With DFT (r2SCAN), we obtain for SrPdPtSn (#160) an average partial charge on strontium by Bader partitioning of 1.44 e, an average partial charge on palladium by Bader partitioning of -0.67 e, an average partial charge on platinum by Bader partitioning of -1.17 e and an average partial charge on tin by Bader partitioning of 0.39 e.

With DFT (r2SCAN), we obtain for LaRhC₂ (#76) an electric field gradient Vzz at La of 4.98 ×10²¹ V/m², a (Vxx − Vyy)/Vzz at the La site of 0.54, an unsigned quadrupole coupling constant (QCC) of La of 24.8 MHz, a highest-frequency La NQR line of 5.15 MHz, an electric field gradient Vzz at Rh of 19.8 ×10²¹ V/m² and a (Vxx − Vyy)/Vzz at the Rh site of 0.15.